Calculated properties

polar orthorhombic (Pca21) ZrO2 with Sr on 6.25% of the cation sites and W on 6.25% of the cation sites, stress-free, one quasi-random Zr28Sr2W2O64 cell by LDA => εr^S (static, mean) 27.0, static relative permittivity εr along the long axis a at constant strain 22.7, b-axis static k value at fixed strain 29.5, static dielectric constant along the polar c axis at fixed strain 28.9
clean MgO(100) surface, ordered monolayer of the amine C6H7N (R-NH2 → RNH2*, R = phenyl) by r2SCAN+rVV10 on rev-vdW-DF2 geometries (remark: not checked against measurements; a small difference, which magnifies errors) => reaction energy ΔEr per molecule inserted into the monolayer (from 3.25 to 3.79 molecules/nm², negative if downhill) -0.9 eV
fluorine-terminated Ge(111) surface, reaction H(g) + F* → HF(g) (abstraction by a radical) at a surface Ge atom, 1.25 nm² supercell by r2SCAN+rVV10 => zero-point vibrational energy (ZPVE) correction to the barrier height, measured from the adsorbed state 0.00 eV, ZPE contribution to the saddle-point energy relative to the separated reactants 0.01 eV, ZPE correction to the adsorption energy of the unreacted adsorbed state 0.01 eV
gas-phase oxidative addition Rh(C₂H₄)₂(acac) + CH₄ → RhH(C₂H₄)₂(acac)(CH₃), acac: acetylacetonate by transition-state theory with Eckart tunneling on PBE0-D3(BJ)//ωB97X-D3(BJ) (remark: the same calculation in ωB97M-V missed its lab check on rates; may be far slower at low pressure) => log10 of the high-pressure-limit rate constant (cm³ molecule⁻¹ s⁻¹) at 100 °C -34.9, log10 of the high-pressure-limit rate constant (cm³ molecule⁻¹ s⁻¹) at 200 °C -30.1, log10 of the high-pressure-limit rate constant (cm³ molecule⁻¹ s⁻¹) at 300 °C -27.0, log10 of the high-pressure-limit rate constant (cm³ molecule⁻¹ s⁻¹) at 400 °C -24.8
V_O–H complex near the a-SiO₂/1L-MoS₂ interface, 1.8 angstroms inside the SiO₂ (amorphous) from interface 1 by TASK (remark: one site in one model; shallow levels aren't counted; includes a wider rearrangement of the stack) => stable charge state with the Fermi level at the VBM of monolayer MoS₂ 1 e, energetically favored charge state for a Fermi energy at the bottom of the conduction band of single-layer MoS₂ 0.00 e
H loss from adsorbed CH₃CH(CH₃)OH to give CH₃CH(CH₂)OH* and H* on Ru(0001) after preadsorption of 1.9 C5H5 per nm², supercell area of 1.59 nm² by optB88-vdW//rev-vdW-DF2 (remark: the same calculation in rev-vdW-DF2 missed its lab check on clean surfaces' barriers) => reaction barrier measured from the adsorbed reactant 0.83 eV
silanol-terminated SiO₂ (α-cristobalite, (101) face) with 4.9 single ≡Si–OH sites per nm², C atom (in C12H31GaN3; bonded to 3 H and C; C-C 1.53 Å; one of 5 alike) of reacted Ga(NEt2)3 (turned into C12H31GaN3 (with H from the slab, on O)), adsorption density 0.61 nm⁻² by HSE06 ΔSCF on r2SCAN+rVV10 geometries (remark: not checked against measurements; other products may be lower) => core-level C 1s binding-energy shift (relative to C bonded to 3 H and C in gaseous Ga(NEt2)3) 0.25 eV
interstitial O near the a-Al₂O₃/a-SiO₂ interface, 0.3 Å into the amorphous SiO2 from interface 2, bonded to 1 Al + 1 O + 1 Si at charge 0, bonded to 3 Al at charge -2, Fermi level at the VBM of amorphous Al2O3, against O2 molecules by HSE06 (remark: one site in one model; its depth differs with its charge; not checked against measurements) => defect formation energy in charge state -1 3.53 eV, defect formation energy in charge state -2 5.14 eV
cubic Al₄Sb₃As (#215), substitutional Bi impurity at the Al site, ordered alloy by r2SCAN+rVV10 with HSE06 band edges (remark: such peaks were too low in GaN) => luminescence band maximum for radiative capture of an electron by the defect with charge +1 0.69 eV
a shorted capacitor of polar (Pca21) Hf0.5Zr0.5O2 (001) between Mo(110) electrodes, 8 cation planes thick, ordered alloy, bcc Mo strained to fit the film, abrupt single-domain model, polarization counted from cubic fluorite, with W in place of the metal of the electrode's first plane at its top interface, polarized away from the top interface by HSE06 band edges on the r2SCAN+rVV10 line-up (remark: this method missed its lab check) => electron barrier height for polarization directed away from the interface 1.94 eV, electron SBH at the interface on the head side of the polarization vector 2.01 eV, Schottky barrier for holes ΦBp (P away from the contact) 3.82 eV, p-type SBH (polarization into the interface) 3.75 eV
wurtzite AlN (P63mc), Al on N's site, net spin 2 μB at charge 0 and 1 μB at charge -1 by HISS (remark: such values missed their lab check) => emission FWHM at 0 K for electron capture in charge state 0 0.50 eV, spectral width of the emission at T = 0 K (h⁺ capture, initial q = -1) 0.51 eV
amorphous In-Ga-Zn oxide (In:Ga:Zn = 1:4:1), Ga atom (bonded to 4 O at 1.82 to 1.88 Å) (the highest in coupling of 3 such), defect-free, quenched sample 6 by r2SCAN with semicore states (remark: such values missed their lab check; a learned potential made the glass) => ⁷¹Ga quadrupole coupling C_Q (eQV_zz/h) 33.9 MHz
interstitial O near the orthorhombic Hf₀.₅Zr₀.₅O₂(100)/amorphous SiO₂ interface, 1.0 Å into the amorphous SiO2 from interface 2, bonded to 1 O at charge +2, bonded to 1 Hf + 1 Si at charge -2, Fermi level at the VBM of orthorhombic Hf0.5Zr0.5O2, against O2 molecules by HISS (remark: one site in one model; not checked against measurements) => defect formation energy in charge state 0 1.00 eV
gas-phase dissociative ionization e⁻ + Co(CO)2(NO)(SMe2) → Co(CO)(NO)(SMe2) + CO⁺ + 2 e⁻ by ωB97M-V//ωB97X-D3(BJ) (remark: not checked against measurements; spin-contaminated) => Eth (thermochemical, 0 K) 15.31 eV
hydrogenated amorphous silicon, with 10% H (modelled as H12Si108), reaction Si-H + NH3 → Si-NH2 + H2 of one molecule with one Si-H bond, at one 1.5 Å bond picked as typical, with the attacked Si bonded to H at 1.50, Si at 2.30, Si at 2.32 and Si at 2.32 Å, and the leaving H to 1 Si by r2SCAN+rVV10 (remark: this method missed its lab check on reaction energies; a learned potential made the glass; some cells of the glass have a lower form) => net reaction energy (zero at infinitely separated molecule and glass, byproduct evolved as free gas, exothermic negative) -0.29 eV
amorphous indium gallium oxide with an atomic In:Ga ratio of 3:1, O atom (bonded to 1 In and 2 Ga; 2.94 Å from the defect) at an O vacancy (charge 0; the missing O was bonded to 3 In and 1 Ga; nearest metals Ga at 1.6 Å, In at 2.0 Å, In at 2.3 Å, In at 2.7 Å and Ga at 3.4 Å) by HSE06 on r2SCAN geometries (remark: such values missed their lab check; a learned potential made the glass; it may ionize in a larger cell) => ¹⁷O quadrupolar coupling constant C_Q 5.57 MHz
Zn(C₂H₅)F/Pt(111) by rev-vdW-DF2 (remark: this method missed its lab check on binding energies) => adsorption free energy in the harmonic approximation at 200 °C and 10 Pa 0.05 eV, adsorption free energy in the harmonic approximation at 300 °C and 10 Pa 0.29 eV, adsorption free energy in the harmonic approximation at 400 °C and 10 Pa 0.53 eV
single H₂O (molecular or dissociated into 2 OH) in a-InGaO (In:Ga = 2:1), averaged over sites on void surfaces, EF at the CBM, vs H₂O(g) by HISS (remark: a learned potential made the glass; not checked against measurements, and a related check on crystals missed; without dispersion) => defect formation energy in charge state 0, two-hydroxyl configuration -1.02 eV, energy of formation, q = 0, as an intact molecule -0.35 eV
wurtzite GaN, complex of a substitutional Al impurity at the Ga site and a Be interstitial, charge +2, atom: Be with 3 N at 1.67 to 1.68 Å, 1 Al at 2.24 Å and 5 Ga at 2.26 to 2.59 Å, part of the defect by r2SCAN ΔSCF (remark: such values missed their lab check, which had only other elements) => Be 1s core-level shift with respect to Be_Ga in the -1 charge state 2.70 eV
hexagonal AlV₂C (#194), MAX phase, relaxed shear along [1̄21̄0] on (101̄0) by r2SCAN => shortest Al–Al bond length at peak stress among bonds present in the unstrained crystal 2.73 angstrom, largest separation of initially neighboring aluminum atoms at the highest stress reached 3.30 angstrom, shortest interatomic distance d(V–C) at the highest stress for pairs that were neighbours before straining 1.92 angstrom, longest V-C distance at maximum stress among pairs that are neighbours in the undeformed lattice 2.14 angstrom, shortest interatomic distance d(V–Al) at the highest stress for pairs that were neighbours before straining 2.71 angstrom, longest V-Al distance at maximum stress among pairs that are neighbours in the undeformed lattice 2.78 angstrom
Ni2Si (Pnma), dissolved Cd, rich limits set by the pure elements or spontaneous vacancies, ignoring other compounds by PBEsol on r2SCAN geometries (remark: not checked against measurements; the whole cell distorts, so it may depend on the cell's size; this route is in doubt) => equilibrium interstitial diffusion activation energy Q in the Ni-rich limit, measured from its lowest-energy site 6.30 eV, equilibrium interstitial diffusion activation energy Q in the Si-rich limit, measured from its lowest-energy site 5.04 eV
ZrHfO₄ (#7), complex of an O monovacancy and a H interstitial, 1Hf+2Zr-coordinated O site (mean 2.11 Å), net spin polarization 0 μB in the +1 charge state and 1 μB in the 0 charge state by HSE06 (remark: one charge is never the lowest (negative U); the host also self-traps holes; such values missed their lab check) => spectral width of the emission at T = 0 K (h⁺ capture, initial q = 0) 0.51 eV
β2(2×4) InAs (001) slab with an otherwise bare surface, reaction C2H5* → H* + C2H4(g) (β-hydride elimination; the group's β H atom goes to a surface As atom that is bonded to its site) at a threefold atom at the trench's edge and the dimer atom that it bears (In-C2H5 and bare As), 2.96 nm² supercell by HSE06-D3(BJ)//r2SCAN+rVV10 (remark: not checked against measurements) => energy barrier measured from the start of the path 1.46 eV, Eb,rev referenced to the adsorbed products 0.53 eV
Cl-terminated Si(111) (one Cl per top-layer Si atom), surface Si atom (bonded to 3 Si, and to Si of the adsorbate; 1.9 Å below the adsorbate-free surface's top heavy atom) beside reacted Si2H6 (split into SiH3 (on Si) and ClH3Si (with Cl from the slab, with no bond to the surface)), adsorption density 0.87 nm⁻² by r2SCAN+rVV10 (remark: other products may be lower) => Si–Si bond length 2.36 angstrom, Si–Si_ads bond length 2.37 angstrom
4H-SiC, substitutional Au impurity at the Si site, 4H structure, Si h-site, defect charge -1, spin state S = 1, approximate point group Cs by PBEsol on HSE06 geometries (remark: the ground state is unsure) => integrated spin density summed over all Au sites 0.42 electrons, integrated spin density summed over all C sites 1.34 electrons, integrated spin density summed over all Si sites 0.24 electrons
amorphous gallium zinc oxide with an atomic Ga:Zn ratio of 2:1, O atom (bonded to 2 Ga and 2 Zn; 2.74 Å from the defect) at an O vacancy holding one H (charge -1; as H on metal; the missing O was bonded to 3 Ga; nearest metals Ga at 1.7 Å, Ga at 1.8 Å, Ga at 2.2 Å, Zn at 2.9 Å and Ga at 3.1 Å) by LAK on r2SCAN geometries (remark: such values missed their lab check; a learned potential made the glass; metals trap two of the electrons) => ¹⁷O quadrupolar coupling constant C_Q 2.44 MHz
a-InGaZnO₄ (cooling rate 3 K/ps), O atom (bonded to 1 In and 2 Ga; 2.59 Å from the defect) at an O vacancy with one H 3.4 Å away (charge -1; as H on metal; the missing O was bonded to 2 Ga and 2 Zn; the metals nearest to the vacant site are Zn at 1.3 Å, Zn at 1.6 Å, Ga at 2.3 Å, In at 2.8 Å and Ga at 3.2 Å) by r2SCAN (remark: such values missed their lab check; a learned potential made the glass; it may ionize in a larger cell; metals trap two of the electrons, and in HSE06 such forms are almost never as stable as charge +1) => ¹⁷O quadrupolar coupling constant C_Q 4.94 MHz, quadrupolar asymmetry parameter ηQ 0.48
intermediate of the gas-phase ligand exchange NbCp(CO)4 + AlCl3 → NbCl(CO)4 + AlCpCl2, 2S+1 = 1, both reactant-side and product-side bonds present by PW6B95-D3(BJ)//ωB97X-D3(BJ) (remark: not checked against measurements) => enthalpy relative to the separated reactants at 298 K 1.9 kJ/mol
zinc-blende InP (#216), complex of a substitutional Be impurity at the In site and a substitutional N impurity at the P site, global-minimum configuration found for each charge state by HSE06 (remark: the pair may not be bound) => shift of the defect formation energy on -1.5% hydrostatic volume change, q = -1, Fermi level pinned at the valence band maximum -340 meV, shift of the defect formation energy on +1.5% hydrostatic volume change, q = -1, Fermi level pinned at the valence band maximum 322 meV, strain-induced change in formation energy of the defect in charge state -1 with the Fermi level at the valence band maximum, most favourable orientation, (001) biaxial strain of -2% -502 meV, strain-induced change in formation energy of the defect in charge state -1 with the Fermi level at the valence band maximum, most favourable orientation, (001) biaxial strain of +2% 266 meV, change in defect formation energy at -1% strain under uniaxial stress along [110] for charge state -1, most favorable orientation, Fermi level at the VBM -167 meV, change in defect formation energy at +1% strain under uniaxial stress along [110] for charge state -1, most favorable orientation, Fermi level at the VBM 56 meV
thermal ALD of CuAl on Al/Cu-terminated η2-CuAl(001) (axes b < c < a) from [Cu(Me-amd)]2, then AlH3(N(CH3)3), doses: 10 Pa for 2 s then 100 Pa for 10 s, with 5 s purges, Me-amd: N,N'-dimethylacetamidinate by a mean-field microkinetic model on r2SCAN+rVV10//rev-vdW-DF2 (worse than guessing on published processes) (remark: this model missed its lab check; growth from the precursor alone may be false; the precursor already loosens a ligand as it lands; the model has no sink for the precursor's carbon, so any that stays limits growth; the cycles deposit an excess of the co-reactant's metal, off the film's composition, with solid AlN favoured; the co-reactant alone keeps depositing its own metal) => net growth per cycle of aluminum at a deposition temperature of 200 °C 1000 atoms/nm², net growth per cycle of copper at a deposition temperature of 200 °C 3.0 atoms/nm², net growth per cycle of aluminum at a deposition temperature of 300 °C 120000 atoms/nm², net growth per cycle of copper at a deposition temperature of 300 °C 2.8 atoms/nm²
4H-SiC with a nitrided SiO₂ dielectric on its polar faces, interstitial H (charge -1; 0.7 Å into the amorphous SiO2 from the interface at the Si face (0001) of 4H-SiC; nearest its centre are H at 0.0 Å, Si at 1.5 Å and H at 2.0 Å) in a stack by PBEsol on HSE06 geometries (remark: atoms' shifts narrowly missed their lab check; one small model of the interface) => change in initial-state Si 2p binding energy caused by the defect at one atom 3.5 Å from its centre -0.30 eV
solid Ta(C5H15N2Si)(NtBu)(NMe2)2 (C5H15N2Si has SMILES CN(C)[N-][Si](C)(C)C), crystal of discrete molecules packed in P21/c, 8 f.u. in the primitive cell by rev-vdW-DF2 => average Ta–N bond length 2.051 angstrom, shortest C···H contact between neighbouring molecules 2.67 angstrom, shortest intermolecular hydrogen–hydrogen contact distance 2.17 angstrom, shortest intermolecular carbon–carbon contact distance 3.49 angstrom, shortest Ta···C contact between neighbouring molecules 4.24 angstrom